Q: What does r2SCAN+U give for CaFeP2O7 (P-1)?
A: The NN P–O separation is 1.51 Å, the NN Fe–O separation is 2.01 Å and the NN Ca–O separation is 2.28 Å.

Task: estimate the r²SCAN result for TaGe (P213).
Answer: formation enthalpy -0.3 eV per atom